Calculated properties

r2SCAN meta-GGA predicts that Na3AuGe4 [Pmmn] has a perceptual lightness L* of 70, an a* coordinate in CIELAB color space of 4, a CIELAB b* of -3 and a CIELAB chroma C* of 5.

r2SCAN meta-GGA predicts that tetragonal Ti2VIr2CuAl2 [P-4m2, no. 115] has an absorptive part of the interband relative permittivity at 0.5 eV of 21, an absorptive part of the interband relative permittivity at 0.75 eV of 19, an absorptive part of the interband relative permittivity at 1 eV of 17, an absorptive part of the interband relative permittivity at 1.25 eV of 19, an absorptive part of the interband relative permittivity at 1.5 eV of 20 and an absorptive part of the interband relative permittivity at 2 eV of 21.

r2SCAN meta-GGA predicts that triclinic VO2F [P1, no. 1] has a pressure coefficient of the band gap dE_g/dP of 52.8 meV/GPa, a calculated dE_g/d ln V of -1.13 eV, a calculated logarithmic volume derivative of the minimum direct bandgap of -1.39 eV and an inverse volume compressibility of 21.5 GPa.

r²SCAN shifted to the HSE06 gap gives orthorhombic SrLaScO4 [Cmc21, no. 36] a long-wavelength index of refraction of 1.97, an optical permittivity ε_opt of 3.89, a n(589 nm) of 2.01, an optical birefringence (λ → ∞) of 0.042, a birefringence at a wavelength of 589 nm of 0.043 and an Abbe's number of 39.